DFT results

1. gas-phase dissociation CoEt(CO)4⁺ → CoEt(CO)3 + CO⁺: ωB97M-V//ωB97X-D3(BJ) (remark: not checked against measurements; the double hybrid and the other functionals disagree) dissociation energy D_0 7.84 eV
2. silicon dangling bond with two O back-bonds and one Si back-bond near the SiO2/Si(001) interface (model no. 2), 0.9 Å into the amorphous SiO2 from interface 1, total charge 0, reaction: Si-F + H2O → Si-OH + HF: DFT-r2SCAN (remark: one path at one site in one model; not checked against measurements) energy of the initial state with respect to a lone neutral passivated site and a free H2O molecule -0.26 eV, relative energy of the transition structure (zero: neutral passivated defect alone + gaseous H2O) 1.07 eV
3. cubic Mo [Im-3m], He interstitial at a ⟨100⟩ edge dislocation, Burgers vector b = ⟨100⟩, ξ = ⟨011⟩, glide on (011), linear defect density of 1 per 8.9 Å: r²SCAN on PBEsol geometries (remark: this method missed its lab check in other metals) defect–dislocation interaction energy, with attraction counted as positive 3.11 eV
4. otherwise clean Si(001)-2×1 with a top layer of Ge, reaction CH2* → CH* + H* (decomposition of an adsorbed fragment; the group's H moves to a surface Ge atom that is three or more bonds from its site) bridging neighbouring atoms of two dimers in one row (Ge and Ge), A_cell = 2.36 nm²: r²SCAN+rVV10 (remark: the surface rearranged as it relaxed) TS bond length of the new H-Ge bond 1.67 Å, TS bond length of the scissile C-H bond 2.10 Å, transition-state ν_imag (lower bound) 700 cm⁻¹
5. amorphous Ga-Zn-O with Ga:Zn = 5:1, Ga atom (bonded to 4 O; 3.95 Å from the defect) at an O vacancy (charge 0; the missing O was bonded to 3 Ga; nearest metals Ga at 1.5 Å, Ga at 1.5 Å, Ga at 2.0 Å, Ga at 3.2 Å and Zn at 3.3 Å): HSE06 on r²SCAN geometries (remark: such values missed their lab check; a learned potential made the glass) ⁷¹Ga quadrupole coupling C_Q (eQV_zz/h) -23.4 MHz
6. alpha-SnO, H_i–Na_Sn, charge 0, C1 symmetry, atom: the defect's H, with 1 O and 1 Na as neighbours: DFT-r2SCAN on-site force constant along the stiffest axis (all other atoms fixed) 39.7 eV/Å², intermediate principal value of the onsite force-constant tensor Φii (all other atoms clamped) 3.05 eV/Å², on-site force constant along the softest direction (all other atoms fixed) 2.10 eV/Å², harmonic zero-point energy difference (H minus D) 87 meV
7. SiH3CH3* → SiH2CH3* + H* on Co/Si-terminated CoSi(100) with 6.8 preadsorbed CH3 per nm², slab cell with a surface area of 1.17 nm²: rev-vdW-DF2 (remark: not checked against measurements; the layer rearranges into a higher form than its reference, and a lower one may exist) ΔEr (each adsorbed species calculated separately) -0.29 eV
8. amorphous phase of In-Ga-Zn-O with 2:1:2 cation stoichiometry, O atom (bonded to 4 In; 3.30 Å from the defect) at an O vacancy holding one H (charge -1; as H on metal; the missing O was bonded to 1 In, 1 Ga and 1 Zn; nearest metals Ga at 1.8 Å, Zn at 1.9 Å, Zn at 2.5 Å, In at 2.7 Å and Ga at 3.6 Å): DFT-r2SCAN (remark: such values missed their lab check; a learned potential made the glass; it may ionize in a larger cell; metals trap two of the electrons, and in HSE06 such forms are almost never as stable as charge +1) electric quadrupole coupling constant C_Q of the O-17 nucleus -2.49 MHz, EFG asymmetry parameter η 0.45
9. Si(111) with a single hydrogen atom chemisorbed on each first-layer silicon atom, etch step (*Si)SiI3 + HI(g) → *SiH + SiI4(g) (HI breaking the last Si-Si back bond; once the site has reacted with 2 HI), A_cell = 1.15 nm²: RPBE//r²SCAN+rVV10 (remark: r2SCAN+rVV10 missed its lab check on barriers; a lower path may exist; other bonds change too) energy barrier from the adsorbed reactants to the transition state 1.83 eV, relative TS energy (separated reactants = 0) 1.88 eV, effective activation energy Ea,eff (largest rise from any state to any subsequent state, desorption included) 1.88 eV
10. Hf0.5Zr0.5O2:(Al,F) in the polar Pca2₁ phase, 6.25% cation-site Al and 3.12% anion-site F, zero stress, one Hf15Zr15Al2O62F2 special quasirandom structure (SQS): DFT (LDA) ⟨ε^S⟩, static relative permittivity 22.4, clamped static relative permittivity along a (long axis) 19.1, εb at fixed strain (static) 24.2, clamped static relative permittivity along the polar axis c 23.8
11. substitutional F at the O site in a-InGaZnO with In:Ga:Zn = 1:2:1, O site originally coordinated by two Ga (1.95, 1.98 Å), one Zn (2.03 Å) and one In (2.16 Å): DD-PBE0 (remark: a learned potential made the glass; not checked against measurements; one site in one model) Fermi level, counted upwards from the conduction band minimum, at which the ion takes two electrons and parts into a neutral O vacancy and a distant ion (charge +1) 0.23 eV
12. hexagonal GaN, Si_Ga–Cd_Ga, ground-state structure at each charge state q: DFT-HSE06 (remark: not checked against measurements) change in defect formation energy at -1.5% volumetric strain under hydrostatic deformation, charge state 0 50 meV, change in defect formation energy at +1.5% volumetric strain under hydrostatic deformation, charge state 0 -50 meV, strain-induced shift in formation energy under -2% in-plane biaxial strain on (001), charge state q = 0 114 meV, strain-induced shift in formation energy under +2% in-plane biaxial strain on (001), charge state q = 0 -131 meV, change in defect formation energy at -1% strain under uniaxial stress along [100] for charge state 0, most favorable orientation 11 meV, change in defect formation energy at +1% strain under uniaxial stress along [100] for charge state 0, most favorable orientation -37 meV